Computed values

At the r²SCAN+rVV10 level, a neutral Se vacancy in orthorhombic Sb2Se3 [Pnma] (Se-rich) shows an energy of formation of 1.67 eV. At the DFT code (r²SCAN) level, Si in Ge(001) (strain +1%, Δμ_Te = −0.08 eV) shows a surface formation energy of 0.221 J/m2, a potential for clearing of -0.928 eV, a mean surface stress ⟨f⟩ of -0.420 N/m, a distance in chemical potential to a phase boundary of 0.85 eV and an E_segr of -0.0977 eV. According to r²SCAN+rVV10, the WV(1 1 1) surface [Cmmm, orthorhombic] has a surface energy of 3.44 J/m2. According to PBE, the (100) surface of BaAl4 [I4/mmm] has a workfunction of 3.42 eV. According to r2SCAN, CuYTe2 [P3m1, trigonal] has a density ρ of 6.00 g cm⁻³, a signed distance to the hull of all other phases (positive above) of 30 meV per atom and a cohesive energy per atom of 4.20 eV atom⁻¹. According to r²SCAN+rVV10, CsAcO2 [P-3m1] has a density ρ of 6.96 g cm⁻³, a signed distance to the hull of all other phases (positive above) of 75 meV per atom and a cohesive energy per atom of 5.31 eV atom⁻¹. At the r²SCAN+rVV10 level, Ce2N2Te [I4/mmm, tetragonal] shows a mean atomic volume of 20.1 Å^3/atom. According to r2SCAN, ErTbH4 [P4/mmm, tetragonal] (remark: 4f moments left out) has a net spin moment of 0.00 μB/atom. At the PBE level, the Ga2MgY2(0 0 1) surface [P4/mbm, tetragonal] shows a surface energy of 1.27 J/m2. At the r²SCAN+rVV10 level, Hf2N2Po [C2/c, monoclinic] shows a net spin moment of 0.00 μB/atom. Experiment gives Pb2O5S (C2/m) a density of 6.92 g/cm³ (298 K). At the r2SCAN level, Pb2O5S [C2/m, monoclinic] shows a density ρ of 6.95 g cm⁻³, a signed distance to the hull of all other phases (positive above) of -13 meV per atom and a cohesive energy per atom of 4.37 eV atom⁻¹. At the VASP (PBEsol) level, WS2:Nb (N_Nb = 10^20.46 cm⁻³, T_growth = 1100 °C, anion share = 0.92) shows a log₁₀(p/cm⁻³) of 20.46 and a μ − μ_sat of -0.405 eV.